DFT results

rev-vdW-DF2 gives the ZrSSe-on-SnS₂ bilayer, AbC AbC stacked, with the ZrSSe layer ordered Se-Zr-S upward (sites lettered from the bottom, anions in capitals, strained to a common lattice) (remark: not checked against measurements) a potential step (top vacuum minus bottom vacuum) of 84.9 mV, an interlayer shear mode of rigid layers of 21.2 cm-1 and a rigid-layer breathing mode frequency of 34.9 cm-1.